First-principles data

wurtzite GaN [P63mc], Zn on Ga's site next to interstitial Be, charge +1, atom: Be with 3 N at 1.65 to 1.75 Å, 1 Zn at 2.23 Å and 4 Ga at 2.27 to 2.61 Å, part of the defect / r²SCAN ΔSCF (remark: such values missed their lab check, which had only other elements; functionals differ on Be's initial-state shifts) / initial-state component of the Be 1s XPS chemical shift, referenced to beryllium substituting for gallium in the -1 charge state: 2.15 eV / final-state screening term in ΔE_B(Be 1s) relative to Be_Ga(q = -1): 0.01 eV